At the DFT (r2SCAN) level, a Ga atom (bonded to 5 O; to 4 O without the defect; 2.90 Å from the defect) at interstitial H (charge -1; as a hydroxyl; nearest metals Zn at 2.2 Å, Ga at 2.6 Å, Ga at 2.7 Å, Ga at 2.8 Å and Ga at 2.9 Å) in amorphous Ga-Zn oxide (Ga:Zn = 5:1) (remark: not checked against measurements; a learned potential made the glass; metals trap two of the electrons; includes a lasting rearrangement of the glass; without the cell's charged background, about 0.2 eV higher per unit of positive charge; with the core hole its sign may differ) shows an initial-state Ga 1s binding-energy shift (relative to its element's mean in the defect-free film) of 0.42 eV and an initial-state Ga 1s binding-energy shift (relative to the same atom without the defect) of 0.27 eV.